DFT results

Q: What does RPBE give for Al substituting for W at the coincidence interface of tetragonal WSi2(110) with Ta-terminated WC-type TaN(0001) (one solute atom per 0.71 nm², matched at 4:9 surface cells, rotated by 0.2°, TaN strained by 3.1% and 2.3%) (remark: not checked against measurements; an idealized interface, with no sites tried inside the TaN)?
A: The segregation energy from a substitutional site in bulk WSi2 (negative if bound) (most stable site) is -1.93 eV.

Q: What does r2SCAN meta-GGA give for P substituting for Si at the (114)[1-10] symmetric tilt grain boundary in C11b WSi2 (substituting for Si 1.7 Å from the boundary plane, one solute atom per 0.82 nm²) (remark: not checked against measurements)?
A: The segregation energy from a substitutional site in bulk WSi2 (negative if bound) is -0.35 eV.